Simulation summary

Q: What does r2SCAN+rVV10 give for Tb2GeBr2 in P-3m1?
A: The basal-plane hole effective mass is 0.73 m₀ and the m*h,∥c is 15 m₀.

Q: What does r2SCAN give for K2Cd2O3 in P21/c?
A: The hole mass along the b-axis is 1.1 m₀, the mh* (9° from a*) is 1.4 m₀ and the hole effective mass mh* at 9° from [001] is 3.3 m₀.

Q: What does r2SCAN+rVV10 give for Tl2ZnSiSe4 in I-42m?
A: The basal-plane hole effective mass is 0.46 m₀ and the m*h,∥c is 2.9 m₀.

Task: estimate the r2SCAN+rVV10 result for Li2Tl2GeTe4 in Fmm2.
Answer: hole mass along the b-axis 0.24 m₀, hole eff. mass (a direction) 0.79 m₀ and m*h,∥c 2.3 m₀

Task: estimate the r2SCAN result for LiCuF4 in C2/m.
Answer: hole effective mass mh* at 4° from [001] 1.5 m₀, hole mass along the b-axis 12 m₀ and mh* (4° from a*) 34 m₀

Task: estimate the r2SCAN result for SrCaU2O8 in R-3m.
Answer: basal-plane hole effective mass 1.6 m₀ and m*h,∥c 5.0 m₀

Task: estimate the r2SCAN+U result for ErCoO3 in Pnma.
Answer: hole eff. mass (a direction) 4.7 m₀, hole mass along the b-axis 6.0 m₀ and m*h,∥c 8.8 m₀

Q: What does r2SCAN give for LiScMo2O8 in P-3m1?
A: The basal-plane hole effective mass is 2.5 m₀ and the m*h,∥c is 9.4 m₀.

Task: estimate the r2SCAN+U result for Li3Fe(CO3)(PO4) in P21/m.
Answer: hole eff. mass (a direction) 3.1 m₀

Q: What does r2SCAN give for xenotime terbium orthophosphate?
A: The basal-plane hole effective mass is 2.4 m₀ and the m*h,∥c is 8.3 m₀.

Task: estimate the r2SCAN+U result for SrVF6 in P-1.
Answer: hole eff. mass (16° from ab-plane normal) 19 m₀

Q: What does r2SCAN+U give for Mg2NbVO6 in R3?
A: The basal-plane hole effective mass is 6.5 m₀ and the m*h,∥c is 4.7 m₀.

Q: What does r2SCAN+rVV10 give for Sr2ZnP2 in Ibam?
A: The hole mass along the b-axis is 0.41 m₀, the m*h,∥c is 1.0 m₀ and the hole eff. mass (a direction) is 1.4 m₀.

Q: What does r2SCAN give for CdH2P2O7 in C2/c?
A: The hole mass along the b-axis is 7.6 m₀, the hole effective mass at 12° from the a axis is 9.5 m₀ and the hole eff. mass (12° from ab-plane normal) is 19 m₀.

Task: estimate the r2SCAN result for Na6H5F in C2/m.
Answer: hole mass along the b-axis 1.6 m₀, m*h (3° off [10−1]) 2.0 m₀ and m*h (3° off [101]) 2.3 m₀

Task: estimate the r2SCAN result for barium titanium oxide (BaTiO3) in C2221.
Answer: hole mass along the b-axis 2.3 m₀, hole eff. mass (a direction) 2.3 m₀ and m*h,∥c 3.5 m₀